DFT results

LiSiB [P6₃mc]
functional: HSE06
calculated direct band gap: 2.02 eV
density: 2.48 g/cm³
E_compound − E_competing phases: 112 meV per atom

InAlO₃ [C2/m]
functional: HSE06
calculated direct band gap: 4.47 eV
density: 5.36 g/cm³
E_compound − E_competing phases: 33 meV per atom